DFT results

VMn₂Co (Fm3̄m, no. 225) by PBEsol+DMFT => long-time d-shell moment in the paramagnet (maximum over sites) 1.997 μ_B, largest equal-time local magnetic moment of any d shell 2.742 μ_B, quasiparticle mass enhancement 1/Z 3.620
Zr₄CoNi₃ (Pmm2, no. 25), Hf atom occupying a Zr lattice site (Hf_Zr) (next to 4 Co and 3 Ni), 1 of 16 replaced by GGA-PBEsol => substitutional energy -0.07 eV
Mg₅In₂Ga (I4/mmm, no. 139), (100) slab, 8.9 Å thin film by HSE06 => calculated band gap Eg 0.00 eV
Ga₄B₄P₅TeSb₂ (P1, no. 1), dopants far apart by r²SCAN (remark: doubtful: the reference from which the result counts may be unsound) => energy of the pair relative to the two isolated defects 0.051 eV
α-Ga2O3 (R-3c) by r2SCAN+D3(BJ) => calculated largest gap near EF 3.557 eV, calculated energy separation between the highest filled and lowest empty states 3.557 eV; vs lab value: band gap 5.1 eV (α, corundum)
PbTi₂O₅ (Pmmn, no. 59), neutral Ti vacancy (V_Ti), 32-atom supercell, referenced to the pure elements by r²SCAN => ΔEf 13.18 eV
δ-tungsten mononitride by MS0 => density of states within about 0.4 eV of the Fermi energy 0.500 states/eV per atom
MgLaGa₂Al (I4̄m2, no. 119), neutral Ga vacancy (V_Ga), 25-atom supercell, referenced to the pure elements by r2SCAN+SOC (remark: doubtful: it includes the strain energy of another functional's geometry) => ΔEf 1.06 eV
ZrPd₁₄Au (P4/mmm, no. 123), neutral antisite Au on the Pd sublattice (Au_Pd) (site 5 of 5), calculated in a cell of 32 atoms by GGA-PBEsol => density of states within about 0.4 eV of the Fermi energy 1.135 states/eV per atom
MgLaPd₂Ga (I4̄m2, no. 119) by r²SCAN => cell parameter a 4.155 Å, unit-cell edge length c 11.85 Å
LuB₂C (Pbam, no. 55), N atom occupying a C lattice site (N_C), 1 of 8 replaced by PET-MAD-S 1.6 (machine-learned potential) => substitutional energy -0.65 eV
Rb2NaP (P63/mmc), (10-10) surface, 13.7 Å film by sX-LDA (remark: doubtful: it includes the strain energy of another functional's geometry) => γ_surf 0.48 J/m2
Ti₂PtNiGe₂ (P4̄m2, no. 115), neutral Ni vacancy (V_Ni), calculated in a cell of 24 atoms by GGA-PBEsol => calculated energy separation between the highest filled and lowest empty states 0.089 eV
BaIn₂Te₄ (P4/nbm, no. 125), (101) slab, 5.4 Å thin film by vdW-DF3-opt2 (remark: doubtful: it includes the strain energy of another functional's geometry) => γ_surf 0.33 J/m2
cubic aluminum monophosphide, W atom occupying an Al lattice site (W_Al), 1 of 27 replaced by DD-r2SCANH (remark: doubtful) => calculated largest gap near EF 1.162 eV, calculated energy separation between the highest filled and lowest empty states 1.162 eV, total spin moment ms of the cell 1 μ_B, maximum site-projected spin moment 0.690 μ_B; vs lab value: undoped AlP (cubic, F-43m): band gap 2.4 eV (298 K)
SrMoNiP2 (I-4m2), (100) surface, 3.9 Å film by r²SCAN => CBM depth below vacuum 3.69 eV